{"formula": "otherwise clean Si(001) surface in its 2×1 reconstruction under −1.5% in-plane strain", "case": "reaction PH2* → PH* + H* (decomposition of an adsorbed fragment; the group's H moves to a surface Si atom that is two bonds from its site, and its P atom bonds to a surface Si atom that is two bonds from its site) at the two atoms of one dimer (Si-PH2 and Si-H), in-plane supercell area 2.29 nm²", "xc": "transition-state theory on RPBE//r2SCAN+rVV10", "remark": "r2SCAN+rVV10 missed its lab check on barriers; a bare dimer is flat rather than buckled in some state", "log10[k(400 °C)/s⁻¹]": 5.6, "log10[k(600 °C)/s⁻¹]": 7.2, "log10[k(800 °C)/s⁻¹]": 8.3, "log10[k(1000 °C)/s⁻¹]": 9.0}
{"formula": "hydroxylated (101) surface of α-cristobalite SiO2, 4.9 OH nm⁻², all single silanols", "case": "reaction OH* + EtSH → SEt* + H2O (surface group's replacement), in-plane supercell area 1.63 nm²", "xc": "transition-state theory on r2SCAN+rVV10", "remark": "not checked against measurements", "log10 of the rate coefficient in s⁻¹ for crossing the barrier out of the adsorbed state at 300 °C": -1.5, "log10 of the rate coefficient in s⁻¹ for crossing the barrier out of the adsorbed state at 400 °C": 0.5}
{"formula": "(2×1)-reconstructed Si0.5Ge0.5(100) surface with each dimer atom capped by a single hydrogen atom", "case": "reaction Si-H* + AlMe3 → Si-AlMe2* + CH4 (ligand exchange on a hydrogen-ended surface), in-plane supercell area 1.22 nm²", "xc": "transition-state theory on HSE06-D3(BJ)//r2SCAN+rVV10", "remark": "not checked against measurements; one random arrangement of the alloy", "log10 of the rate coefficient in s⁻¹ for crossing the barrier out of the adsorbed state at 300 °C": 4.3, "log10 of the rate coefficient in s⁻¹ for crossing the barrier out of the adsorbed state at 400 °C": 5.5}